r2SCAN+D3(BJ) run on orthorhombic Y2GaSi2 [Immm] finished: theoretical electronic band gap = 0.00 eV
r2SCAN run on tetragonal RbCaF3 (rubidium calcium fluoride) [P4/mbm], (101) surface, 14.5 Å thick film finished: electron affinity = 1.51 eV
PBEsol+SOC run on tetragonal Hf4MnFe3 [P4/mmm] finished: theoretical electronic band gap = 0.00 eV
LDA run on monoclinic Cs2Pb2STe2 [C2/m], neutral Pb_S center, calculated in a cell of 28 atoms finished: theoretical E_LUMO − E_HOMO = 0.107 eV
r2SCAN+D3(BJ) run on monoclinic Ga5AlP4As2 [Pm], Sb_P center (site 1 of 4), 1 out of 8 finished: theoretical width of the largest electronic gap close to EF = 1.333 eV, theoretical E_LUMO − E_HOMO = 1.333 eV
vdW-DF-C09 run on monoclinic CsLiCdO2 [C2/m] finished: volume = 17.1 A^3/atom
rev-vdW-DF2 run on trigonal AlInSi2S6 [P312] finished: theoretical electronic band gap = 1.43 eV
MS-PBEl run on cubic Ca3Ru4Ga4 [I-43m] finished: density of states within about 0.4 eV of the Fermi energy = 0.587 states/eV per atom
DSH run on monoclinic Cd2Ge2P3As [C2] finished: theoretical electronic band gap = 1.27 eV
PBEsol run on tetragonal WNi8(001) surface [I4/mmm], 5.3 Å thick film finished: surface energy σ = 2.92 J m⁻²
HSE06 run on tetragonal ZrTiCu2Si4 [P4mm], neutral V_Zr center, calculated in a cell of 32 atoms finished: density of states within about 0.4 eV of the Fermi energy = 0.317 states/eV per atom
r2SCAN+D3(BJ)-ATM+SOC run on Ir2PdZn4 [I4/mmm] finished: density of states within about 0.4 eV of the Fermi energy = 0.254 states/eV per atom